First-principles data

MgCuZn$_{11}$ [C2/m, no. 12] by r2SCAN meta-GGA → reflectance (450 nm) 79 %, reflectance (550 nm) 77 %, reflectance (633 nm) 77 %, reflectance (650 nm) 77 %